rhombohedral Ho2RuZn3 (R-3m, no. 166) by linear response in r2SCAN -> electron-phonon interaction constant λ 0.46